Calculated properties

amorphous SiO₂ surface with Si-CH₃ species at an areal density of 4.1 nm⁻², reacted atomic Cl (bonded to the surface, from which CH3 came loose), surface coverage 0.69 nm⁻² by r2SCAN on r2SCAN+rVV10 geometries (remark: one small patch, and a learned potential made the glass; other products may be lower) => shift of the vacuum level by the adsorbate (relative to the adsorbate-free surface) 0.19 eV